DFT results

[PBEsol] diffusion of the N self-interstitial along the (11-22) twin boundary in WC-type TaN (remark: not checked against measurements): segregation energy referenced to the identical defect in bulk TaN (negative values favor segregation) = -5.30 eV